Computed values

With r2SCAN+D3(BJ)-ATM, we obtain for ZrCuGa in P-6m2, #187 (remark: doubtful: it includes the strain energy of another functional's geometry) a ΔHf of -0.52 eV atom⁻¹.
Calculations on Ca2Sc3InO8 in Cm, #8 with PBEsol yield a ΔHf of -3.11 eV atom⁻¹.
With r2SCAN, we obtain for TiIr in Cmcm a ΔHf of -0.95 eV atom⁻¹.
With r2SCAN+SOC, we obtain for LaAu2ZnGa2 in P-3m1 a ΔHf of -0.59 eV atom⁻¹.
Calculations on Cu2CdSiSe3Te in Cm with rev-vdW-DF2 (remark: doubtful: it includes the strain energy of another functional's geometry) yield a ΔHf of -0.29 eV atom⁻¹.
With N12, we obtain for Ba2IrCuS4O2 in C2/m, #12 (remark: doubtful: it includes the strain energy of another functional's geometry) a ΔHf of -0.99 eV atom⁻¹.
With r2SCAN, we obtain for YScSn in P4/nmm a ΔHf of -0.78 eV atom⁻¹.
Calculations on CaSn4Se6 in Cmm2 with PBEsol yield a ΔHf of -0.63 eV atom⁻¹.
Calculations on Nb4N5 in I4/m, #87 with HSE06 (remark: doubtful: it includes the strain energy of another functional's geometry) yield a ΔHf of -1.14 eV atom⁻¹.
Calculations on Ga8Sn in I4/mmm with rVV10 (remark: doubtful: it includes the strain energy of another functional's geometry) yield a ΔHf of 0.06 eV atom⁻¹.
With PET-OMAD-S (machine-learned potential), we obtain for ordered SiSe0.75S0.25 in P1, #1 (remark: doubtful: it includes the strain energy of another functional's geometry) a ΔHf of -0.33 eV atom⁻¹.
Calculations on a sheet of GeSeTe in C2/m (1 layer) with PBEsol+D3(BJ) (remark: doubtful: it includes the strain energy of another functional's geometry) yield a ΔHf of 0.10 eV atom⁻¹.
Calculations on Zr2Zn3 in Fdd2, #43 with PET-OMAD-S (machine-learned potential) yield a ΔHf of -0.27 eV atom⁻¹.
Calculations on CrRuPt4 in Amm2 with r2SCAN (remark: doubtful) yield a ΔHf of -0.12 eV atom⁻¹.
Calculations on Ta10IrPd in P-1 with PBEsol yield a ΔHf of -0.21 eV atom⁻¹.
With r2SCAN, we obtain for TiNiCo6 in Fm-3m, #225 (remark: doubtful) a ΔHf of -0.05 eV atom⁻¹.
With LDA, we obtain for Y2Hf2N3 in C2/m, #12 (remark: doubtful: it includes the strain energy of another functional's geometry) a ΔHf of -2.05 eV atom⁻¹.
Calculations on Ba3SnO in Imma, #74 with PBEsol yield a ΔHf of -1.50 eV atom⁻¹.
Calculations on PtNi2CuAl2 in P4mm with WC (remark: doubtful: it includes the strain energy of another functional's geometry) yield a ΔHf of -0.43 eV atom⁻¹.
Calculations on Ta3C2N in Ama2, #40 with r2SCAN yield a ΔHf of -0.64 eV atom⁻¹.
With r2SCAN+rVV10, we obtain for Sr2Pb4I5Br7 in Pm, #6 a ΔHf of -1.55 eV atom⁻¹.
With PET-OMat-S (machine-learned potential), we obtain for Nb2V2C3 in C2/m, #12 a ΔHf of -0.58 eV atom⁻¹.
With HSE06, we obtain for Pd7ZnSb2As2 in I4/mmm, #139 (remark: doubtful: it includes the strain energy of another functional's geometry) a ΔHf of -0.47 eV atom⁻¹.
With MS-PBEl, we obtain for Ir3PtAl4 in P4/mmm, #123 (remark: doubtful: it includes the strain energy of another functional's geometry) a ΔHf of -1.00 eV atom⁻¹.